SevenNet-l3i5 (machine-learned potential) predicts that Sn2Ge3Si7 [#8] has a bulk modulus of 64 GPa. DFT-PBE gives Zn5S4Te [#119] a bulk modulus of 64 GPa. PET-OMat-S (machine-learned potential) predicts that Al2AsP [#123] has a bulk modulus of 97 GPa. EAM (force field) gives CoAg2Cu [P4mm] a bulk modulus of 124 GPa. r2SCAN+rVV10 predicts that the calcium tin lead oxide Ca4SnPbO8 [#10] has a bulk modulus of 128 GPa. PET-OMat-S (machine-learned potential) predicts that the hafnium tantalum carbide Hf2Ta3C5 [#166] has a bulk modulus of 277 GPa. MACE-MPA-0 (machine-learned potential) gives Co3Pt2Ni3 [Pmmm] a bulk modulus of 214 GPa. DFT-r2SCAN predicts that the hafnium zirconium nitride HfZr3N4 [#221] has a bulk modulus of 271 GPa. MACE-MPA-0 (machine-learned potential) gives intermetallic Mn2CoNi [#123] a bulk modulus of 161 GPa. GFN1-xTB (tight binding) gives cubic InN a bulk modulus of 78 GPa. Experimentally, InN (wurtzite, P63mc) has a bulk modulus of 139 GPa (X-ray). SevenNet-l3i5 (machine-learned potential) predicts that MgZn2Si2GeP6 [#8] has a bulk modulus of 59 GPa. DFT-PBE gives MgCd2Zn3S3Se3 [#157] a bulk modulus of 53 GPa. MACE-MPA-0 (machine-learned potential) predicts that intermetallic Ru3Ga4 [#12] has a bulk modulus of 83 GPa. DFT-PBE gives the rubidium lithium iron fluoride Rb2LiFeF6 [#164] a bulk modulus of 23 GPa. PET-OMAD-S (machine-learned potential) predicts that Li4Cd2SnGeS8 [#6] has a bulk modulus of 39 GPa. PET-OMAD-S (machine-learned potential) gives intermetallic Pt2Cd3Ga [#224] a bulk modulus of 100 GPa. SevenNet-0 (machine-learned potential) predicts that the cadmium zinc oxide CdZn5O6 [#156] has a bulk modulus of 124 GPa. PET-OMat-S (machine-learned potential) predicts that Al4Ga2PAs2Sb3 [#6] has a bulk modulus of 56 GPa. MACE-MPA-0 (machine-learned potential) gives SiGe3C2O2S2 [#1] a bulk modulus of 44 GPa. MACE-MPA-0+D3(BJ) (machine-learned potential) predicts that InGa2Al3As2P4 [#1] has a bulk modulus of 88 GPa. MACE-MPA-0 (machine-learned potential) predicts that B12GeC2 [#8] has a bulk modulus of 202 GPa. DFT-PBEsol predicts that the titanium tungsten oxide TiWO5 [#31] has a bulk modulus of 152 GPa. DFT-PBE gives Zr2SnGeO8 [#121] a bulk modulus of 185 GPa. DFT-PBE gives the calcium tin telluride CaSnTe2 [#123] a bulk modulus of 39 GPa.